crystal & space group & case & theory & remark & result \\
\hline
x = 1.75 composition of a-SiOₓ modeled by Si40O70 & - & one He atom, at one cell's bottleneck, in a ring of 8 Si and 7 O atoms, centred 2.25 Å from the nearest atom of the undisturbed glass, closest contact He to O 2.35 Å, at the transition state & r2SCAN+rVV10 & the glass is a bond-switching model & net charge on the He atom by Bader partitioning -0.02 e; maximum host-atom displacement 0.11 angstrom; energy cost of deforming the glass 0.04 eV \\
Ti2AlC & P63/mmc, No. 194 & He_{i} diffusion, at the highest saddle for diffusion in three dimensions, He next to 2 Ti and 2 C & r2SCAN & - & QTAIM atomic charge q(He) -0.13 e; volume of the He atom's Bader basin 3.1 Å3 \\
tungsten mononitride (WN) & Pm-3m, No. 221 & He_{i} diffusion, at the highest saddle for diffusion in three dimensions, He next to 6 N, host N displaced off the lattice sites & r2SCAN & - & QTAIM atomic charge q(He) -0.06 e; volume of the He atom's Bader basin 4.7 Å3 \\
platinum (Pt) & Fm-3m, No. 225 & helium interstitial (He_{i}), another low site, He next to 6 Pt, 1.97 Å from the nearest ideal Pt site & r2SCAN & run without spin, though r2SCAN would give the crystal moments & QTAIM atomic charge q(He) -0.10 e; volume of the He atom's Bader basin 3.3 Å3 \\